Task: estimate the DFT (r2SCAN) result for Nb2CN (space group P-3m1) (+1.5% equibiaxial strain in (10-10)).
Answer: unit cell dimension c 16.68 Å, calculated density 7.881 g/cc, average nearest-neighbor distance 2.203 Å, smallest first-neighbour distance of carbon 2.170 Å, longest C bond length in the first coordination shell 2.267 Å and strain along the (10-10) plane normal -0.908 %

Task: estimate the r2SCAN+D3(BJ) result for Ti4S5Te3 (space group Pm).
Answer: ΔE_f -1.30 eV/atom

Task: estimate the DFT (r2SCAN) result for Ta5C3P2 (space group R-3m) ([0001] axis strained uniaxially by +3%).
Answer: unit cell dimension a 3.201 Å, unit cell dimension c 44.04 Å, calculated density 12.79 g/cc, average nearest-neighbor distance 2.297 Å, smallest first-neighbour distance of phosphorus 2.566 Å and longest P bond length in the first coordination shell 2.574 Å

Task: estimate the hybrid DFT (HSE06) result for NbCoSe2 (space group P-4m2).
Answer: DOS near E_F (about ±0.2 eV) 0.327 states/eV per atom, spin polarization near E_F 46.66 % and largest local spin magnetic moment μ_spin 1.858 μ_B

Q: What does SOGGA11 give for Lu2Ir5B4 (space group Fmmm)?
A: The atomic volume is 13.8 Å³ per atom.

Q: What does LDA (VWN) give for rhombohedral S (at 8 GPa)?
A: The theoretical minimum direct band gap is 1.551 eV.

Task: estimate the r2SCAN+D3(BJ) result for C4H5N2O3P (space group P21/c) (at 3 GPa) (remark: doubtful).
Answer: reciprocal of the direction-averaged inverse hole effective mass 2.397 m_e

Q: What does DFT-PBEsol give for ScFe2Ga4 (space group I4/mmm) (at 8 GPa)?
A: The net magnetization is 0.45 Bohr magnetons per atom.

Q: What does DFT-PBEsol give for ScAgIn2 (space group Fm-3m) (remark: without LO-TO splitting)?
A: The highest optical phonon frequency at Γ is 193 cm^-1.

In experiments on unstrained Fe3Ge (cubic, Pm-3m), the saturation moment per atom is 1.65 μB.
Task: estimate the DFT-PBEsol result for L12 Fe3Ge (+3% equibiaxial strain in (001)).
Answer: net magnetization 1.56 Bohr magnetons per atom

Task: estimate the SevenNet-l3i5 (machine-learned potential) result for V5W3 (space group P4/mmm).
Answer: lowest zone-center optical phonon frequency (negative if imaginary) 48.65 cm^-1

Task: estimate the HISS result for 1T-VSe2 (space group P-3m1) (at 0.5 GPa).
Answer: theoretical bandgap energy 0.00 eV

Q: What does AM05 give for CrGaB2O6 (space group R-3) (spins 120° spiral)?
A: The theoretical bandgap energy is 1.98 eV.

Task: estimate the MACE-MPA-0 (machine-learned potential) result for Sn3HgSTe3 (space group R3m).
Answer: atomic volume 29.7 Å³ per atom

Q: What does DFT-PBEsol give for MgVO3 (space group Cmcm) (remark: doubtful: two programs disagree under PBEsol)?
A: The optical extinction coefficient at a wavelength of 193 nm is 1.105.

Q: What does MACE-MPA-0 (machine-learned potential) give for Pb2Sn2SeS3 (space group Cmmm) (uniaxially strained by +1% along [001], zero transverse strain)?
A: The strain energy is 0.646 meV/atom and the uniaxial stress (tension positive) is 0.766 GPa.

Experiment gives unstrained MgTiO3 (geikielite (hexagonal), R-3) a refractive index of 2.19 (mean index).
Task: estimate the HSE06+BSE result for lithium niobate-type MgTiO3 (+1% equibiaxial strain in (0001)).
Answer: lowest direct exciton binding energy 0.890 eV, lowest bright exciton energy 4.506 eV and RI at 589 nm (incl. excitons) 2.275

Task: estimate the MACE-MPA-0 (machine-learned potential) result for MnCu5 (space group Cmmm) (remark: without LO-TO splitting).
Answer: highest optical phonon frequency at Γ 224 cm^-1

Q: What does DFT-PBEsol give for Zn5HgSe3Te3 (space group P3m1) (shear strain of +4.5% between the [11-20] and [1-100] directions)?
A: The strain energy is 3.581 meV/atom and the stress in shear is 0.975 GPa.

Task: estimate the DFT-PBEsol result for WRu8 (space group I4/mmm) (shear strain of +1.5% between the [001] and [110] directions).
Answer: DOS near E_F (about ±0.2 eV) 1.063 states/eV per atom, strain energy 2.343 meV/atom and stress in shear 3.666 GPa

Task: estimate the hybrid DFT (HSE06) result for NaBi2TaO6 (space group R3) (ordering with R3 symmetry, 29% of pairs unlike).
Answer: calculated density 8.221 g/cc, average nearest-neighbor distance 2.107 Å, unit cell dimension a 5.837 Å and unit cell dimension c 29.49 Å

Q: What does optB88-vdW give for VCu2 (space group Immm)?
A: The DOS near E_F (about ±0.2 eV) is 0.718 states/eV per atom and the average v_F is 2.702 10⁵ m/s.

Task: estimate the DFT-PBEsol result for NbAg4 (space group R-3m).
Answer: DOS near E_F (about ±0.2 eV) 0.511 states/eV per atom

Task: estimate the TASK result for Co3FeAl4 (space group P4/mmm).
Answer: DOS near E_F (about ±0.2 eV) 0.435 states/eV per atom, spin polarization near E_F -47.43 % and largest local spin magnetic moment μ_spin 1.751 μ_B

Experiment gives unstrained Ti3Al (P63/mmc) a band gap of 0 eV (metallic, no gap).
Q: What does hybrid DFT (HSE06) give for D019 Ti3Al (shear strain of +1.8% between the [1-100] and [0001] directions)?
A: The theoretical bandgap energy is 0.00 eV.

Task: estimate the rVV10 result for C48H20Cl4 (space group P-1).
Answer: reciprocal of the direction-averaged inverse hole effective mass 4.461 m_e

Q: What does DFT-PBEsol give for La2Si2O7 (space group P2_1) (remark: without LO-TO splitting)?
A: The highest optical phonon frequency at Γ is 924 cm^-1.

Task: estimate the DFT (r2SCAN) result for Hf2NbTl (space group Cmcm).
Answer: DOS near E_F (about ±0.2 eV) 0.841 states/eV per atom, modulus of rigidity (Hill average) 46.93 GPa, isotropic Young's modulus in the Voigt–Reuss–Hill (VRH) scheme 124.7 GPa, polycrystalline Poisson's ratio ν (Hill average) 0.329, longitudinal sound speed in the polycrystalline material 3.755 km s⁻¹ and speed of sound (shear waves, polycrystal) 1.896 km s⁻¹

Q: What does HISS give for HfZrCo2Pd2Zn2 (space group P-4m2)?
A: The DOS near E_F (about ±0.2 eV) is 0.414 states/eV per atom.

Task: estimate the AK13 result for C3H7PO2 (space group P-1) (at 4 GPa).
Answer: reciprocal of the direction-averaged inverse hole effective mass 2.971 m_e

Task: estimate the SevenNet-l3i5 (machine-learned potential) result for Hf3VCo4 (space group P4/mmm) (-1% biaxial strain in the (001) plane).
Answer: atomic volume 14.8 Å³ per atom

Task: estimate the DFT (r2SCAN) result for Fe2Ru9Pd (space group P4/mmm) (remark: doubtful).
Answer: atomic volume 13.5 Å³ per atom